{"compound": "TiTaRu2", "space_group": "P4/mmm, no. 123", "method": "PBE", "lowest ω_opt(Γ) (< 0 if imaginary) [1/cm]": 122.5}
{"compound": "Pb2ZrRuO6", "space_group": "Fm-3m, no. 225", "method": "MACE-MPA-0 (machine-learned potential)", "lowest ω_opt(Γ) (< 0 if imaginary) [1/cm]": -122.9}
{"compound": "Mg2SnGeN4", "space_group": "Pc", "method": "PET-MAD-S 1.6 (machine-learned potential)", "lowest ω_opt(Γ) (< 0 if imaginary) [1/cm]": 127.6}
{"compound": "NaLiAl2O4", "space_group": "C2221", "method": "PBEsol", "lowest ω_opt(Γ) (< 0 if imaginary) [1/cm]": 87.08}
{"compound": "Pt3NiSi4", "space_group": "Pm, no. 6", "method": "MACE-MPA-0 (machine-learned potential)", "lowest ω_opt(Γ) (< 0 if imaginary) [1/cm]": 47.24}
{"compound": "BaGe6N8", "space_group": "Imm2, no. 44", "method": "PET-MAD-S 1.6 (machine-learned potential)", "lowest ω_opt(Γ) (< 0 if imaginary) [1/cm]": 68.49}
{"compound": "erniggliite (Tl2As2SnS6)", "method": "PBE", "lowest ω_opt(Γ) (< 0 if imaginary) [1/cm]": 32.29}
{"compound": "InAl2Sb3", "space_group": "I-4m2, no. 119", "method": "SevenNet-l3i5 (machine-learned potential)", "lowest ω_opt(Γ) (< 0 if imaginary) [1/cm]": 42.73}
{"compound": "PtAs2O6", "space_group": "P-31m, no. 162", "method": "WC", "lowest ω_opt(Γ) (< 0 if imaginary) [1/cm]": 136.2}
{"compound": "Sr2PdO3", "space_group": "Immm, no. 71", "system": "under biaxial strain of +3.6% in the (001) plane, other dimensions fixed", "method": "r²SCAN", "lowest ω_opt(Γ) (< 0 if imaginary) [1/cm]": 15.03}
{"compound": "CdSnSbBi", "space_group": "Pmm2, no. 25", "method": "rev-vdW-DF2", "lowest ω_opt(Γ) (< 0 if imaginary) [1/cm]": -25.84}
{"compound": "C15 ThRu2", "method": "r²SCAN", "lowest ω_opt(Γ) (< 0 if imaginary) [1/cm]": 19.15}
{"compound": "Rh2AuAg", "space_group": "P2/m, no. 10", "method": "MACE-MPA-0 (machine-learned potential)", "lowest ω_opt(Γ) (< 0 if imaginary) [1/cm]": 59.74}
{"compound": "W3MoS8", "space_group": "P-6m2", "system": "+1% uniaxial strain along [1-100]", "method": "GFN1-xTB (tight binding)", "lowest ω_opt(Γ) (< 0 if imaginary) [1/cm]": 15.05}
{"compound": "MgZnO2", "space_group": "P3m1, no. 156", "method": "BLYP", "lowest ω_opt(Γ) (< 0 if imaginary) [1/cm]": 133.1}
{"compound": "CdHgSe2", "space_group": "P3m1, no. 156", "system": "-1.5% uniaxial deformation along [1-100]", "method": "PBE", "lowest ω_opt(Γ) (< 0 if imaginary) [1/cm]": 26.57}
{"compound": "PbSrTi2O6", "space_group": "P4/mmm, no. 123", "method": "PBEsol", "lowest ω_opt(Γ) (< 0 if imaginary) [1/cm]": -122.5}
{"compound": "Si2GeSn", "space_group": "P-4m2", "system": "-2% biaxial strain in the (001) plane", "method": "revPBE", "lowest ω_opt(Γ) (< 0 if imaginary) [1/cm]": 81.82}
{"compound": "K2NiO2", "space_group": "I4/mmm, no. 139", "method": "r²SCAN", "lowest ω_opt(Γ) (< 0 if imaginary) [1/cm]": 87.82}
{"compound": "hcp Ag", "space_group": "P63/mmc, no. 194", "system": "+2.4% equibiaxial strain in (10-10)", "method": "EAM (force field)", "lowest ω_opt(Γ) (< 0 if imaginary) [1/cm]": 64.67}
{"compound": "AgInCl2", "space_group": "R-3m, no. 166", "method": "PBEsol", "lowest ω_opt(Γ) (< 0 if imaginary) [1/cm]": 45.54}
{"compound": "Ta2O5", "space_group": "Cmmm, no. 65", "system": "under biaxial strain of +2% in the (100) plane, other dimensions fixed", "method": "PBE", "lowest ω_opt(Γ) (< 0 if imaginary) [1/cm]": -207.7, "mean electronic dielectric constant ε∞": 5.570, "static refractive index n(0) averaged over directions": 2.360, "lab value": "unstrained Ta2O5 (phase not stated): electronic permittivity 4.84 (refractive index squared), refractive index 2.24 (single crystal, at 514.5 nm)"}
{"compound": "GeSi3", "space_group": "Pmn21, no. 31", "method": "PBE", "lowest ω_opt(Γ) (< 0 if imaginary) [1/cm]": 77.51}
{"compound": "WO3", "space_group": "Pm-3m, no. 221", "method": "BLYP+U", "lowest ω_opt(Γ) (< 0 if imaginary) [1/cm]": -299.7}
{"compound": "VSi", "space_group": "Cmmm, no. 65", "method": "AM05", "lowest ω_opt(Γ) (< 0 if imaginary) [1/cm]": -60.14}
{"compound": "LuPb2SbO6", "space_group": "P4/mmm, no. 123", "method": "CHGNet 0.3.0 (machine-learned potential)", "lowest ω_opt(Γ) (< 0 if imaginary) [1/cm]": -65.75}
{"compound": "CeCuSnH", "space_group": "P-3m1, no. 164", "method": "PBE", "lowest ω_opt(Γ) (< 0 if imaginary) [1/cm]": 80.83}
{"compound": "MoSSe", "space_group": "P-3m1, no. 164", "system": "-3% equibiaxial strain in (0001)", "method": "MACE-MPA-0+D3(BJ) (machine-learned potential)", "lowest ω_opt(Γ) (< 0 if imaginary) [1/cm]": 17.85}
{"compound": "Ca2ZrTiO6", "space_group": "Amm2, no. 38", "method": "PBE", "lowest ω_opt(Γ) (< 0 if imaginary) [1/cm]": -74.57, "mean electronic dielectric constant ε∞": 4.340, "static refractive index n(0) averaged over directions": 2.083}
{"compound": "SbGa3O6", "space_group": "R3", "method": "SevenNet-l3i5+D3(BJ) (machine-learned potential)", "lowest ω_opt(Γ) (< 0 if imaginary) [1/cm]": 122.3}
{"compound": "SiGe", "space_group": "R3m, no. 160", "system": "+0.5% equibiaxial strain in (0001)", "method": "GFN1-xTB (tight binding)", "lowest ω_opt(Γ) (< 0 if imaginary) [1/cm]": 71.12}
{"compound": "In5NP3As", "space_group": "Cm", "method": "GFN1-xTB (tight binding)", "lowest ω_opt(Γ) (< 0 if imaginary) [1/cm]": 28.62}